Computed values

TASK on r2SCAN geometries gives GaN:Ge (P6₃mc) with [Ge] = 9.2×10²⁰ cm⁻³ (2.08% of N sites) (periodic neutral impurities, r2SCAN lattice of the undoped host, spin-orbit coupling neglected) (remark: not checked against measurements; one dopant per cell can't show mixed charge states) a free-carrier-to-dopant ratio n$_{free}$/N$_{dop}$ (carriers in host bands) of 0.00.
TASK on r2SCAN geometries predicts that 3C-SiC (F-43m) with In on 0.926% of the C sites (4.5×10²⁰ cm⁻³) (periodic array of neutral dopants, at the undoped r2SCAN lattice, no spin-orbit coupling) (remark: not checked against measurements; one dopant per cell can't show mixed charge states) has a free-carrier-to-dopant ratio n$_{free}$/N$_{dop}$ (carriers in host bands) of 0.00.
r2SCAN predicts that heavily aluminum-doped β-Ga$_2$O$_3$ (C2/m) with dopants occupying 8.33% of the gallium sites (3.2×10²¹ atoms/cm³) (neutral impurity under periodic boundary conditions, site surrounded by 6 O, site-symmetry group m (C$_s$), cell held at the undoped r2SCAN lattice, without spin-orbit coupling) (remark: not checked against measurements; another form is close in energy, and other methods may prefer it) has a free-carrier-to-dopant ratio n$_{free}$/N$_{dop}$ (carriers in host bands) of 0.00.
r2SCAN predicts that ZnO:Sn (P6₃mc) with [Sn] = 8.8×10²⁰ cm⁻³ (2.08% of Zn sites) (periodic neutral impurities, r2SCAN lattice of the undoped host, spin-orbit coupling neglected) (remark: not checked against measurements; one dopant per cell can't show mixed charge states) has a free-carrier-to-dopant ratio n$_{free}$/N$_{dop}$ (carriers in host bands) of 0.00.
TASK on r2SCAN geometries predicts that Zr-doped SnO$_2$ (P42/mnm, 2.08% of Sn sites substituted, 5.7×10²⁰ cm⁻³) (periodic neutral impurities, r2SCAN lattice of the undoped host, spin-orbit coupling neglected) (remark: not checked against measurements) has a free-carrier-to-dopant ratio n$_{free}$/N$_{dop}$ (carriers in host bands) of 0.00.
TASK on r2SCAN geometries gives InP (F-43m) with C on 6.25% of the In sites (1.2×10²¹ cm⁻³) (periodic array of neutral dopants, at the undoped r2SCAN+rVV10 lattice, site symmetry 3m, no spin-orbit coupling) (remark: not checked against measurements; another form is close in energy, and other methods may prefer it; one dopant per cell can't show mixed charge states) a free-carrier-to-dopant ratio n$_{free}$/N$_{dop}$ (carriers in host bands) of 0.00.
LAK on r2SCAN geometries predicts that Si (Fd-3m) with Ge on 3.12% of the Si sites (1.5×10²¹ cm⁻³) (periodic array of neutral dopants, at the undoped r2SCAN lattice, no spin-orbit coupling) (remark: not checked against measurements) has a free-carrier-to-dopant ratio n$_{free}$/N$_{dop}$ (carriers in host bands) of 0.00.
TASK on r2SCAN geometries predicts that heavily indium-doped β-Ga$_2$O$_3$ (C2/m) with dopants occupying 4.17% of the gallium sites (1.6×10²¹ atoms/cm³) (neutral impurity under periodic boundary conditions, site surrounded by 6 O, site-symmetry group m (C$_s$), cell held at the undoped r2SCAN lattice, without spin-orbit coupling) (remark: not checked against measurements) has a free-carrier-to-dopant ratio n$_{free}$/N$_{dop}$ (carriers in host bands) of 0.00.
r2SCAN predicts that Ge-doped 4H-SiC (P6₃mc, 0.781% of C sites substituted, 3.8×10²⁰ cm⁻³) (ordered neutral k-site dopants, 4 Si neighbors, undoped-host lattice (r2SCAN), site sym. 3m, w/o SOC) (remark: not checked against measurements; another form is close in energy, and other methods may prefer it) has a free-carrier-to-dopant ratio n$_{free}$/N$_{dop}$ (carriers in host bands) of 0.00.
r2SCAN gives Zn-site-doped ZnO (P63mc, [Ca]/([Ca]+[Zn]) = 2.78%, N_Ca = 1.2×10²¹ cm⁻³) (periodic neutral impurities, r2SCAN lattice of the undoped host, spin-orbit coupling neglected) (remark: not checked against measurements) a free-carrier-to-dopant ratio n$_{free}$/N$_{dop}$ (carriers in host bands) of 0.00.
LAK on r2SCAN geometries gives Si (Fd-3m) with N on 3.12% of the Si sites (1.5×10²¹ cm⁻³) (periodic array of neutral dopants, at the undoped r2SCAN lattice, site symmetry 3m, no spin-orbit coupling) (remark: not checked against measurements; another form is close in energy, and other methods may prefer it; one dopant per cell can't show mixed charge states) a free-carrier-to-dopant ratio n$_{free}$/N$_{dop}$ (carriers in host bands) of 0.00.
HSE06 on r2SCAN geometries predicts that silicon (space group Fd-3m) with a substitutional carbon concentration of 1.5×10²¹ atoms/cm³ (3.12 at.%) (periodic neutral impurities, r2SCAN lattice of the undoped host, spin-orbit coupling neglected) (remark: not checked against measurements) has a free-carrier-to-dopant ratio n$_{free}$/N$_{dop}$ (carriers in host bands) of 0.00, a theoretical E$_g$ (undoped host) of 1.142 eV and a theoretical HOMO–LUMO gap of the doped supercell over the sampled k-points of 1.160 eV.
r2SCAN predicts that P42/mnm SnO$_2$ with [Ce_Sn] = 1.1×10²¹ cm⁻³ (4.17% of Sn sites) (periodic neutral impurities, r2SCAN lattice of the undoped host, spin-orbit coupling neglected) (remark: not checked against measurements) has a free-carrier-to-dopant ratio n$_{free}$/N$_{dop}$ (carriers in host bands) of 0.00.
LAK on r2SCAN geometries gives Zn-site-doped ZnO (P63mc, [Sn]/([Sn]+[Zn]) = 2.78%, N_Sn = 1.2×10²¹ cm⁻³) (periodic neutral impurities, r2SCAN lattice of the undoped host, spin-orbit coupling neglected) (remark: not checked against measurements; one dopant per cell can't show mixed charge states) a free-carrier-to-dopant ratio n$_{free}$/N$_{dop}$ (carriers in host bands) of 0.00.
r2SCAN predicts that heavily lanthanum-doped β-Ga$_2$O$_3$ (C2/m) with dopants occupying 4.17% of the gallium sites (1.6×10²¹ atoms/cm³) (neutral impurity under periodic boundary conditions, site surrounded by 6 O, site-symmetry group m (C$_s$), cell held at the undoped r2SCAN lattice, without spin-orbit coupling) (remark: not checked against measurements) has a free-carrier-to-dopant ratio n$_{free}$/N$_{dop}$ (carriers in host bands) of 0.00.
TASK on r2SCAN geometries predicts that InAs (F-43m) with 6.25% of the In atoms replaced by Tl (1.1×10²¹ cm⁻³) (periodic impurity array (q = 0), undoped r2SCAN+rVV10 latt. params., w/o SOC) (remark: not checked against measurements) has a free-carrier-to-dopant ratio n$_{free}$/N$_{dop}$ (carriers in host bands) of 0.00.
LAK on r2SCAN geometries gives GaAs (F-43m) with O on 1.56% of the As sites (3.4×10²⁰ cm⁻³) (periodic array of neutral dopants, at the undoped r2SCAN lattice, no spin-orbit coupling) (remark: not checked against measurements; one dopant per cell can't show mixed charge states) a free-carrier-to-dopant ratio n$_{free}$/N$_{dop}$ (carriers in host bands) of 0.00.
HSE06 on r2SCAN geometries predicts that InGaZnO$_4$ (space group R3m) doped with 3.1×10²¹ cm⁻³ Sb on 25% of the In sites (crystalline, separate Ga and Zn layers, periodic dopants (q = 0), undoped r2SCAN cell, w/o SOC) (remark: not checked against measurements; one dopant per cell can't show mixed charge states) has a free-carrier-to-dopant ratio n$_{free}$/N$_{dop}$ (carriers in host bands) of 0.00.
HSE06 on r2SCAN geometries predicts that Zn-site-doped ZnO (P63mc, [Ge]/([Ge]+[Zn]) = 6.25%, N_Ge = 2.6×10²¹ cm⁻³) (periodic neutral impurities, r2SCAN lattice of the undoped host, spin-orbit coupling neglected) (remark: not checked against measurements; one dopant per cell can't show mixed charge states) has a free-carrier-to-dopant ratio n$_{free}$/N$_{dop}$ (carriers in host bands) of 0.00.
LAK on r2SCAN geometries predicts that Zn-site-doped ZnO (P63mc, [Sr]/([Sr]+[Zn]) = 6.25%, N_Sr = 2.6×10²¹ cm⁻³) (periodic neutral impurities, r2SCAN lattice of the undoped host, spin-orbit coupling neglected) (remark: not checked against measurements) has a free-carrier-to-dopant ratio n$_{free}$/N$_{dop}$ (carriers in host bands) of 0.00.
LAK on r2SCAN geometries predicts that bulk InAs (F-43m) in which P substitutes for 6.25% of the As (N_P = 1.1×10²¹ cm⁻³) (periodically repeated neutral impurity, at the pure host's r2SCAN+rVV10 lattice constants, SOC not included) (remark: not checked against measurements) has a free-carrier-to-dopant ratio n$_{free}$/N$_{dop}$ (carriers in host bands) of 0.00.
HSE06 on r2SCAN geometries gives silicon (space group Fd-3m) with a substitutional lead concentration of 1.5×10²¹ atoms/cm³ (3.12 at.%) (periodic neutral impurities, r2SCAN lattice of the undoped host, spin-orbit coupling neglected) (remark: not checked against measurements) a free-carrier-to-dopant ratio n$_{free}$/N$_{dop}$ (carriers in host bands) of 0.00 and a theoretical E$_g$ (undoped host) of 1.142 eV.
TASK on r2SCAN geometries predicts that heavily doped InAs (F-43m) with 3.12% substitution of In by B ([B] = 5.6×10²⁰ cm⁻³) (periodically repeated neutral impurity, at the pure host's r2SCAN+rVV10 lattice constants, SOC not included) (remark: not checked against measurements) has a free-carrier-to-dopant ratio n$_{free}$/N$_{dop}$ (carriers in host bands) of 0.00.
TASK on r2SCAN geometries predicts that In2O3 (Ia-3) with Tl on 6.25% of the In sites (1.9×10²¹ cm⁻³) (periodic array of neutral dopants, site beside 6 O, at the undoped r2SCAN lattice, site symmetry 2, no spin-orbit coupling) (remark: not checked against measurements; another form is close in energy, and other methods may prefer it) has a free-carrier-to-dopant ratio n$_{free}$/N$_{dop}$ (carriers in host bands) of 0.00.